Q: What does DFT (r2SCAN) give for CaMg5As4 [P-3m1, #164] (under biaxial strain of -1% in the (0001) plane)?
A: The hole eff. mass (directional harmonic avg.) is 0.276 m0, the E_strained − E_unstrained is 2.036 meV atom⁻¹ and the ⟨σ∥⟩ (tension positive) is -1.466 GPa.

Task: estimate the r²SCAN+rVV10 result for C7H5P [Pc, #7] (with the lattice vectors of C7H5As) (remark: doubtful).
Answer: hole eff. mass (directional harmonic avg.) 2.834 m0

Q: What does MS-B86bl give for cubic perovskite potassium cadmium fluoride (with the lattice vectors of RbCdF3) (remark: doubtful)?
A: The hole eff. mass (directional harmonic avg.) is 1.108 m0.

Q: What does rev-vdW-DF2 give for Ba5Se2I6 [C2/m, #12] (remark: doubtful)?
A: The hole eff. mass (directional harmonic avg.) is 2.809 m0.

Q: What does DFT (r2SCAN) give for K2Ba2SbBi [P4mm] (remark: doubtful)?
A: The hole eff. mass (directional harmonic avg.) is 1.043 m0.

Task: estimate the DFT-PBEsol result for beta-bismuth niobate (under biaxial strain of -0.5% in the (010) plane) (remark: doubtful).
Answer: hole eff. mass (directional harmonic avg.) 1.265 m0

Task: estimate the TM result for ScIn3S6 [R-3, #148].
Answer: hole eff. mass (directional harmonic avg.) 0.940 m0

Q: What does DFT-PBEsol give for Sn2Ta2O7 [C2/m, #12]?
A: The hole eff. mass (directional harmonic avg.) is 0.887 m0.

Task: estimate the TASK result for Co2BiAsS2 [P2_1, #4].
Answer: hole eff. mass (directional harmonic avg.) 0.531 m0

Q: What does DFT-PBEsol give for NaAlSiSe4 [I-4, #82] (with the lattice vectors of AgAlSiSe4) (remark: doubtful)?
A: The hole eff. mass (directional harmonic avg.) is 1.381 m0.

Q: What does r²SCAN+D3(BJ) give for C6H2Cl2O4 [P2_1/c, #14] (at p = 1.5 GPa)?
A: The hole eff. mass (directional harmonic avg.) is 2.512 m0.

Q: What does DFT (LDA) give for CHN5O3 [Cc, #9] (remark: doubtful)?
A: The hole eff. mass (directional harmonic avg.) is 4.249 m0.

Task: estimate the DFT-PBEsol result for WTeO6 [Cmmm] (+0.8% biaxial strain in the (100) plane) (remark: doubtful).
Answer: hole eff. mass (directional harmonic avg.) 1.688 m0

Q: What does DFT (LDA) give for K2AlGaS4 [C2, #5] (with the lattice vectors of Rb2AlGaS4) (remark: doubtful: this method may have relaxed the cell to another structure than the given one)?
A: The hole eff. mass (directional harmonic avg.) is 1.657 m0.

Q: What does DFT-PBEsol give for Ga5Al2Sb7 [I-4m2, #119] (uniaxial strain ε = -2.4% along [001]) (remark: doubtful: the gap is so narrow that the bands may be inverted)?
A: The hole eff. mass (directional harmonic avg.) is 0.053 m0.

Task: estimate the mBEEF result for SnGeSeTe [R3m].
Answer: hole eff. mass (directional harmonic avg.) 0.121 m0